Computed values

With r2SCAN+rVV10, we obtain for Ag3AuGa4Te8 in Pc a net magnetization of 0.0 Bohr magnetons per atom.